Calculated properties

At the HSE06-D3//r2SCAN+rVV10 level, F₂ adsorbed on the hydroxylated (110) surface of rutile SnO₂ carrying 4.7 terminal and 4.7 bridging OH per nm² (undissociated, 0.78 molecules/nm²) (remark: not checked against measurements; depends on the slab's thickness; at best metastable, as a reacted form is lower in r2SCAN+rVV10) shows an adsorption energy (negative if bound) of 0.03 eV.

According to optB88-vdW//rev-vdW-DF2, SiBr3N(CH3)2 adsorbed on Si-terminated C49-TiSi2(021) (axes a < c < b) (remark: the same calculation in rev-vdW-DF2 missed its lab check) has an adsorption energy (negative if bound) of -0.88 eV and a formation energy (against CH4(g), NH3(g), SiH4(g), HBr(g) and H2(g)) of -1.95 eV.

According to HSE06-D3//r2SCAN+rVV10, hexafluoroacetylacetone (enol) adsorbed on bare anatase TiO2(101) (undissociated, 0.86 molecules/nm²) (remark: not checked against measurements; at best metastable, as a reacted form is lower in r2SCAN+rVV10) has an adsorption energy (negative if bound) of -1.10 eV.

According to rev-vdW-DF2//r2SCAN+rVV10, O₂ adsorbed at the bare (001) face of monoclinic HfO₂ (undissociated, 0.95 molecules/nm²) (remark: not checked against measurements; the surface is metastable, as it has a lower form) has an adsorption energy (negative if bound) of -0.30 eV.

According to rev-vdW-DF2//r2SCAN+rVV10, Si(100)-(2×1) with one H on each dimer atom and adsorbed Br₂ (undissociated, 0.85 molecules/nm²) (remark: not checked against measurements; at best metastable, as a reacted form is lower in r2SCAN+rVV10) has an adsorption energy (negative if bound) of -0.39 eV.

According to RPBE-D3//r2SCAN+rVV10, CH₄/H/Si₀.₅Ge₀.₅(100)-(2×1) with 1 ML H, i.e. one H per surface dimer atom (undissociated, 0.82 molecules/nm²) (remark: not checked against measurements; one random arrangement of the alloy) has an adsorption energy (negative if bound) of -0.14 eV.

At the RPBE-D3//r2SCAN+rVV10 level, atomic Cl adsorbed on amorphous SiO2 with 4.1 F per nm² (coverage 0.69 per nm²) (remark: not checked against measurements; one small patch, and a learned potential made the glass; the surface is metastable, as it has a lower form) shows an adsorption energy (negative if bound) of -0.32 eV and an adsorption energy (against half a free Cl2 molecule) of 0.98 eV.

At the RPBE//rev-vdW-DF2 level, N2O adsorbed on Ru(0001) precovered with 7.9 CO per nm² (1.02 nm² cell) (remark: the same calculation in rev-vdW-DF2 missed its lab check on clean surfaces) shows an adsorption energy (negative if bound) of 0.69 eV.

At the ωB97M-V//r2SCAN+rVV10 level, SOCl₂ adsorbed at the bare (-111) face of monoclinic ZrO₂ (undissociated, 0.75 molecules/nm²) (remark: not checked against measurements; at best metastable, as a reacted form is lower in r2SCAN+rVV10) shows an adsorption energy (negative if bound) of -1.14 eV.

According to rev-vdW-DF2, TaBr5 adsorbed on Si-terminated TaSi2(10-12) (remark: this method missed its lab check; some starts fell apart, so it may be short-lived) has an adsorption energy (negative if bound) of -2.17 eV and a formation energy (against Ta(s), HBr(g) and H2(g)) of -6.09 eV.

At the rev-vdW-DF2 level, H2 adsorbed on Al-terminated RuAl(100) precovered with 7.4 Al per nm² (1.07 nm² cell) (remark: this method missed its lab check on clean surfaces; a stray imaginary mode, so a lower structure may lie near) shows an adsorption energy (negative if bound) of -0.08 eV and a change in adsorption energy from the clean surface (positive if weaker) of -0.03 eV.

According to rev-vdW-DF2//r2SCAN+rVV10, (2,4-dimethylpentadienyl)(ethylcyclopentadienyl)ruthenium adsorbed on β-Si3N4(0001) with 6.0 NH2 and 6.0 NH per nm² (undissociated, 0.67 molecules/nm²) (remark: not checked against measurements) has an adsorption energy (negative if bound) of -0.62 eV.

At the r2SCAN+rVV10//rev-vdW-DF2 level, O₂ surface species on a Mo₅Si₃(110) slab with silicon termination (remark: the same calculation in rev-vdW-DF2 missed its lab check; some starts fell apart, so it may be short-lived) shows an adsorption energy (negative if bound) of -2.76 eV and a formation energy (against H2O(g) and H2(g)) of 2.20 eV.

According to optB88-vdW//rev-vdW-DF2, Al(CH3)2I adsorbed on Mo(111) (remark: the same calculation in rev-vdW-DF2 missed its lab check; some starts fell apart, so it may be short-lived) has an adsorption energy (negative if bound) of -3.39 eV and a formation energy (against Al(s), CH4(g), HI(g) and H2(g)) of -3.32 eV.

According to r2SCAN+rVV10, O₃ on the bare TiN(100) surface (undissociated, 0.86 molecules/nm²) (remark: this method missed its lab check; at best metastable, as a reacted form is lower in r2SCAN+rVV10) has an adsorption energy (negative if bound) of -4.98 eV.

According to HSE06-D3//r2SCAN+rVV10, NH₃ adsorbed on Cl-terminated Ge(111), with one Cl on each top Ge atom (undissociated, 0.80 molecules/nm²) (remark: not checked against measurements) has an adsorption energy (negative if bound) of -0.13 eV.